According to DFT-PBE, Zr4CN3 (Cmmm) has a lattice constant a of 6.536 Å, a lattice constant b of 9.259 Å and a lattice constant c of 3.268 Å.
According to DFT-PBEsol, zinc-blende gallium(III) antimonide (F-43m) has a bulk modulus of 51 GPa. As measured, it has a bulk modulus of 57 GPa (zincblende).